## In4AsP3 (Amm2)
strained cells' stresses (r²SCAN+rVV10) results
longitudinal elastic constant supplied to AMSET: 111 GPa

## YCuSi2 (Cmcm, No. 63), (1 5 0) face
r2SCAN meta-GGA results
workfunction: 4.08 eV

## Na5Ca2 (I4/mmm, No. 139), (1 0 7) face
r2SCAN meta-GGA results
surface energy: 0.30 J/m2

## Ca5P8 (C2/m, No. 12), temperature: 300, grain: 50, mass of: Ca, mass: 15.0
Boltzmann equation in r²SCAN, with Ca's mass set to 15 results
relative coherence contribution to the lattice thermal conductivity at 300 K (BTE, r2SCAN, one element's mass changed): 3.00 %
relative weight of four-phonon processes in the scattering of heat-conducting phonons at 300 K after changing the mass of one atomic species (r2SCAN Boltzmann transport): 7.0 %
mean free path above which phonons carry half of the heat at 300 K (Boltzmann transport equation, r²SCAN, altered mass for one element): 44.1 nm
lattice thermal conductivity along the a axis at 300 K from the Boltzmann transport equation in r2SCAN with the atomic mass of one element changed: 7.12 W/mK
b-direction κph at 300 K from the Peierls–Boltzmann equation at the r²SCAN level, with one element assigned a different atomic mass: 6.75 W/mK
phonon thermal conductivity in the c direction at 300 K from the BTE with r2SCAN force constants and one element assigned a different mass: 8.21 W/mK